DFT results

Mo$_2$RhCo (I4/mmm, tetragonal) was studied in DFT (PBEsol), where its density of states N(E) averaged over approximately E$_F$ ± 0.4 eV equals 0.710 states/eV per atom, its isotropic shear modulus μ (Hill approximation) equals 138.9 GPa, its E$_{VRH}$ equals 359.1 GPa, its elastic constant C$_{11}$ equals 387.4 GPa, its elastic constant C$_{12}$ equals 271.5 GPa and its elastic constant C$_{13}$ equals 202.7 GPa.